Nb2FeNiSn2 (space group I-42d); r2SCAN shifted to the HSE06 gap; calculated absorption threshold measured from the band-gap energy: 0.76 eV; direct absorption edge (α = 10 μm⁻¹): 1.62 eV; direct optical absorption coefficient α at λ = 589 nm: 68 per μm; ideal solar conversion efficiency of a 0.5 micron thick PV cell without phonon-assisted absorption: 11.0 %